DFT results

When an isolated Ru adatom at the B step of Ru(0001) (triangular microfacet) whose edge row has In in every third site is calculated with GGA-PBEsol (remark: the adatom is metastable, as it's lower once it enters or rearranges the surface; functionals disagree on its spin; the added element's arrangement is assumed), the nearest-neighbor Ru distance at the step foot is 2.47 Å, the q$_{B}$ at the foot of the step is -0.06 e and the absolute value of the Hirshfeld magnetic moment at the step's foot is 0.00 μB.